Simulation summary

Compound & Space group & System & Theory & Remark & Result \\
\hline
Al3Sc & Pm-3m & slip by 1/6[11-2] on (111), between atomic planes 2.43 Å apart, under 3% tensile strain along the plane's normal, counting the work against that constant stress & r2SCAN & - & magnitude of the slip vector 1.668 Å \\
a Si dangling bond (backed by three C) near the interface of SiO2 on 4H-SiC(11-20) & - & 0.8 Å into the 4H-SiC from interface 2, total charge +1, reaction: Si-H + H on an anion → bare Si + H2 & r2SCAN & one path at one site in one model; the H2 is bound to the site; only H's modes are counted; the same calculation in HSE06 missed its lab check & forward-barrier shift from zero-point motion with hydrogen -0.117 eV; ΔZPE of the forward barrier for D -0.083 eV; zero-point correction to the reverse barrier with hydrogen -0.016 eV; ZPE correction to the reverse activation energy (D) -0.011 eV; ZPE correction to the reaction energy (H) -0.101 eV; change in reaction energy due to zero-point energy, deuterated -0.072 eV \\
clean (110) facet of W & - & reaction HfCl4 → HfCl3* + Cl* at a full inhibitor layer of butanoic acid (bound by nPrCOOH → C4H7O* + O* + ½ H2; 4.0 per nm²), cell footprint 1.48 nm² & r²SCAN+rVV10 & not checked against measurements; the inhibitors move aside, over an unknown barrier & reaction energy to the adsorbed products, relative to the separated reactants -1.12 eV \\
tetragonal (P42/nmc) ZrO2 with Y on 6.25% of the cation sites and Nb on 6.25% of the cation sites & - & stress-free, one quasi-random Zr28Y2Nb2O64 cell & r²SCAN+rVV10 & - & effective number of nearest neighbors of O 3.2; mean bond length around O 2.145 Å \\
the gas-phase reaction BCl3(NMe3) → BCl3 + NMe3 & - & - & r²SCAN-D4//PBE0-D3(BJ) & this method missed its lab check & ΔH$_{diss}$(298 K) of the bond 120.5 kJ/mol \\
lone zinc adatom on monolayer MoS$_2$ & - & - & transition-state theory on rev-vdW-DF2 with r²SCAN+rVV10's prefactor & the same calculation in r2SCAN+rVV10 missed its lab check on barriers; only a scale, as the barrier is under 3 kT & Γ$_{hop}$ per path in the easiest direction at 25 °C 4.9e+11 s⁻¹; Γ$_{hop}$ per path in the easiest direction at 100 °C 5.3e+11 s⁻¹; Γ$_{hop}$ per path in the easiest direction at 250 °C 5.8e+11 s⁻¹; Γ$_{hop}$ per path in the easiest direction at 400 °C 6.1e+11 s⁻¹ \\
first intermediate in the aqueous cleavage of the Si-O bond of Si(CH3)(OH)2-OSi(OH)3 (a cluster model of a low-k organosilicate) by HF2⁻ & - & 3 further explicit waters, etchant at 1 mol/L, associative path; at this point: adduct & B3LYP-D4/C-PCM & - & internuclear distance of the scissile Si–O bond to the leaving group 1.666 Å; Si-F bond length (entering group) 1.831 Å; angle between the newly bound group and the leaving group at the reaction center 90 deg \\
surface reaction cyclo[CH(O)CH$_2$CH$_2$CHCHCH$_2$CH$_2$CH](ads) → cod(ads) + O(ads) on Cu(111) & - & cod: 1,5-cyclooctadiene & r²SCAN+rVV10//rev-vdW-DF2 & the same calculation in rev-vdW-DF2 missed its lab check & activation barrier relative to the adsorbed reactant 0.74 eV \\
amorphous phase of In-Ga-Zn-O with 5:1:3 cation stoichiometry & - & O atom (bonded to 4 In; 3.14 Å from the defect) at interstitial H (charge -1; as a hydroxyl; nearest metals Zn at 2.4 Å, In at 2.6 Å, In at 2.7 Å, In at 2.7 Å and In at 2.8 Å) & r2SCAN & not checked against measurements; a learned potential made the glass; it may ionize in a larger cell; metals trap two of the electrons, and in HSE06 such forms are almost never as stable as charge +1; without the cell's charged background, about 0.2 eV higher per unit of positive charge; with the core hole its sign may differ & O 1s XPS binding energy shift (initial-state approximation) referenced to the mean of all O sites in the defect-free film 0.31 eV; ΔE$_B$(O 1s, initial state) with respect to the same site in the defect-free cell 0.40 eV \\
silicon & - & As$_{\mathrm{i}}$, μ$_{tot}$(q = 0) = 1 μB, μ$_{tot}$(q = -1) = 0 μB & r2SCAN & other motions may carry the capture; one vibration describes it poorly; such barriers missed their lab check, and real ones can be far lower & activation barrier for capture of an electron at charge 0, Marcus model 0.05 eV; ΔE$_b$ for h⁺ capture (Marcus), initial charge state -1 0.42 eV \\
β-silicon nitride & P6$_3$/m & Rh$_{\mathrm{i}}$, μ$_{tot}$(q = 0) = 1 μB, μ$_{tot}$(q = -1) = 0 μB & HSE06 & the carrier changes its orbital on the way; such barriers missed their lab check, and real ones can be far lower & classical thermal barrier for electron capture from the 1D configuration-coordinate model, starting charge state 0 0.21 eV; activation barrier for capture of an electron at charge 0, Marcus model 0.13 eV \\
arsenic triselenide & C2/m & Ni$_{\mathrm{i}}$, chemical potentials referenced to the elemental phases & HSE06 & a lower state may be missing; a hybrid suits this metal reservoir poorly; not checked against measurements & ΔH$_f$ (E$_F$ = E$_{VBM}$ + E$_g$/2) -0.08 eV; defect charge state q (E$_F$ at midgap) 1 e; E$_{form}$ at the VBM (q = +2) -0.99 eV; E$_{form}$ at the VBM (q = +1) -0.59 eV; E$_{form}$ at the VBM (q = 0) 0.27 eV \\